{"compound": "chlorinated (-111) facet of m-HfO2 carrying 9.2 Cl per square nanometre", "system": "reaction Hf* + 4 Cl* + Hacac(g) → Hf vacancy + HfCl3(acac)(g) + HCl(g) at a top Hf atom (originally bonded to 4 O and 3 Cl), surface unit cell of 1.31 nm²", "method": "r²SCAN+rVV10", "remark": "this method missed its lab check on which materials etch; includes the strain of a crowded layer; may include a rearrangement of the surface", "overall reaction energy, normalized per atom removed [eV]": 1.07}
{"compound": "BCl3 on H-terminated Si0.5Ge0.5(100)-(2×1), with one H per dimer atom", "system": "not dissociated, surface concentration 0.82E14 cm-2", "method": "r²SCAN+rVV10", "remark": "one random arrangement of the alloy", "net Bader charge of the adsorbate [e]": -0.02, "adsorption-induced vacuum level shift [eV]": -0.01}
{"compound": "Sr-doped m-Hf0.5Zr0.5O2 (P21/c), 3.12 cat% Sr, with 1.56% compensating O vacancies", "system": "film constrained in plane to the (001) net of the polar phase, biaxially strained by +1%, own lowest-energy orientation, alloy modeled by one Zr16Hf15SrO63 SQS", "method": "r²SCAN+rVV10", "mean Z* of Sr [e]": 2.66, "mean Z* of Hf [e]": 5.15, "mean Z* of Zr [e]": 5.22, "mean Z* of O [e]": -2.59}
{"compound": "hydroxyl-terminated α-Al2O3(0001) at a bridging OH coverage of 15.3 nm⁻²", "system": "Zn atom (bonded to 2 Cl, and to 2 O of the surface) of intact adsorbed ZnCl2, at a coverage of 0.73/nm²", "method": "r²SCAN ΔSCF on r²SCAN+rVV10 geometries", "remark": "not checked against measurements", "ΔBE(Zn 2p3/2) vs. gas-phase ZnCl2 (reference Zn bonded to 2 Cl) [eV]": -4.52, "initial-state part of BE(Zn 2p3/2) − BE(2p3/2 of Zn bonded to 2 Cl in ZnCl2 gas) [eV]": -3.61, "final-state relaxation contribution to the Zn 2p3/2 chemical shift from zinc bonded to 2 chlorine atoms in the free ZnCl2 molecule [eV]": -0.91}
{"compound": "CH3C(CH2)CH3* → CH3C(CH)CH3* + H* on the Mo/N-terminated β-Mo2N(001) surface", "method": "harmonic transition-state theory on optB88-vdW//rev-vdW-DF2", "remark": "the same calculation in rev-vdW-DF2 missed its lab check on barriers", "log10(k_f/s⁻¹) at 200 °C": 7.4, "log10(k_f/s⁻¹) at 300 °C": 8.3, "log10(k_f/s⁻¹) at 400 °C": 9.0, "log₁₀(k_−1/s⁻¹), reverse step, per site with θ = 1 for each reacting adsorbate, T = 300 °C": 7.7, "log10 of the reaction probability per gas-surface collision at 300 °C": 0.0}
{"compound": "amorphous InGaZnO4 (a-InGaZnO4)", "system": "Zn atom (bonded to 4 O and 1 H; to 5 O without the defect; 1.94 Å from the defect) at an O vacancy holding one H (charge +1; as H on metal; the missing O was bonded to 1 In, 1 Ga and 2 Zn; nearest metals Ga at 1.9 Å, Zn at 2.3 Å, Zn at 2.4 Å, In at 2.5 Å and Zn at 3.2 Å)", "method": "LAK on r²SCAN geometries", "remark": "such values missed their lab check; a learned potential made the glass", "nuclear quadrupole coupling constant C_Q of ⁶⁷Zn [MHz]": -22.7}
{"compound": "aqueous oxidation of the Si-Si bond of Si(BH3⁻)(SiH3)(OH)-SiH3 (a cluster model of silicon with boron) by HO2⁻", "system": "extra explicit H2O: 3, etchant: 1 mol/L, reaction type: multistep oxidation", "method": "ωB97M-V/C-PCM//B3LYP-D4", "remark": "this method missed its lab check; continuum solvation is poor at so high a charge", "complexation free energy at 25 °C (reactant complex minus separated reactants) [kJ mol⁻¹]": 14.4, "activation free energy from the separated reactants to the first transition state (Si–O bond formation) at 25 °C [kJ mol⁻¹]": 31.9, "free energy ΔG_int at 25 °C of the reaction intermediate prior to bond scission relative to the free reactants [kJ mol⁻¹]": 26.5, "ΔG‡ of TS2 measured from the separated reactants at 25 °C (Si–O formation with Si–Si and O–O scission) [kJ mol⁻¹]": 55.6, "G_rel of the product complex (25 °C, reference: infinitely separated reactants) [kJ mol⁻¹]": -509.7}
{"compound": "a free-standing (010) film of 6 cation layers cut from polar orthorhombic (Pca21) Hf0.5Zr0.5O2", "system": "polar axis c, Hf and Zr in alternate planes, with 2 HCl taken up on each face per 27 Å² cell", "method": "LDA on r²SCAN+rVV10 geometries", "remark": "not checked against measurements; sensitive to the arrangement of H", "absolute difference in E_vac between the top and bottom surfaces [eV]": 0.00}
{"compound": "α-cristobalite SiO2(101) with 4.9 single silanols per nm²", "system": "band of the Si-O stretch of O bonded to Ru and Si (one mode per cell) at the reacting site after the step O-H* + Ru(EtCp)(dmpd) → O-Ru(EtCp)* + Hdmpd (dmpd = 2,4-dimethylpentadienyl), 1.6 nm² cell", "method": "rev-vdW-DF2", "remark": "not checked against measurements; the product may have lower forms", "IR intensity per cell from the dynamic dipole normal to the surface [km/mol]": 220}
{"compound": "displacement of one H2O from [Zn(HO2)2(H2O)3] by HO2⁻ to yield [Zn(HO2)3(H2O)2]⁻ in water", "system": "ligand, in any protonation state: peroxide", "method": "PBE0-D3(BJ)/SMD//B3LYP-D4 with 12 explicit outer waters", "remark": "the same calculation in ωB97M-V/SMD missed its lab check; the method's mean absolute error on like measurements is 2.2 log units", "log₁₀ K_bind (25 °C)": -0.9}
{"compound": "orthorhombic K-Sn-Bi compound K2SnBi", "space_group": "Pbcm, no. 57", "system": "r2SCAN-relaxed structure, c < a < b", "method": "HSE06 + Boltzmann transport with a constant mean free path", "remark": "the same calculation in r2SCAN missed its lab check; without dispersion, so weakly bound layers or chains may lie too far apart; this method found a gap on its coarse mesh, which may be false; a component's sign depends on the scattering that is assumed; so anisotropic that a polycrystal's value can lie far from the mean; numerically unsure, as it hardly conducts in one direction", "weak-field ordinary Hall coefficient at 295 K with the magnetic field along the a axis [×10⁻¹⁰ m³/C]": -59.6, "ordinary Hall coefficient for B ∥ b and ω_cτ ≪ 1 at 295 K (R_H < 0 for electrons) [×10⁻¹⁰ m³/C]": -135, "R_H (ordinary, B → 0, B ∥ c, T = 295 K, negative if electron-like) [×10⁻¹⁰ m³/C]": -710, "direction-averaged initial slope dρ_H/dB of the ordinary Hall resistivity at 295 K (negative if electron-like) [×10⁻¹⁰ m³/C]": -302}
{"compound": "H in place of one Al atom 4.9 Å below the Al/Sc-terminated Al3Sc(111) surface", "system": "H sits at the side of the vacancy, whose formation is included", "method": "rev-vdW-DF2", "remark": "this method missed its lab check on pure metals", "substitution energy (H taken from gaseous ½ H2, Al returned to solid Al) [eV]": 1.56}
{"compound": "the gas-phase reaction AlHCl2 → AlHCl + Cl", "method": "r²SCAN+rVV10//PBE0-D3(BJ)", "remark": "not checked against measurements", "reaction enthalpy Δ_rH at T = 298 K [kJ mol⁻¹]": 485.5}
{"compound": "hydroxylated monoclinic ZrO2(-111), with 2.3 terminal OH, 2.3 bridging OH and 2.3 H2O per nm²", "system": "etch step *Zr + *OH + HCl(g) → *Zr-Cl + H2O(g) (HCl turning OH into H2O), 1.33 nm² supercell", "method": "r²SCAN+rVV10", "zero-point energy correction to the reaction energy from separated reactants to separated products [eV]": 0.03}
{"compound": "SiH4 adsorbed on bare Nb(110)", "system": "coverage 0.81 per nm², reacted: split into SiH (on Nb) and 3 × H (on Nb), 3 Si-H bonds opened", "method": "rev-vdW-DF2", "shortest Si-Nb bond length between adsorbate and surface [Å]": 2.46}
{"compound": "Al(N(CH3)2)(EtCp) adsorbed on Al/Ir-terminated IrAl(110)", "method": "RPBE//rev-vdW-DF2", "remark": "the same calculation in rev-vdW-DF2 missed its lab check", "formation energy taking Al(s), CH4(g), NH3(g) and H2(g) as the reference states [eV]": 8.66}